NiPdAuZn in Pmmm by SevenNet-l3i5 (machine-learned potential) → bulk modulus 148 GPa
TaNbP4 in P-1 by MACE-MPA-0 (machine-learned potential) → bulk modulus 158 GPa
IrCo3Si2 in Pmc21 by MACE-MPA-0 (machine-learned potential) → bulk modulus 237 GPa
SrLaPd$_{2}$As$_{2}$ in Imm2 by SevenNet-0 (machine-learned potential) → bulk modulus 75 GPa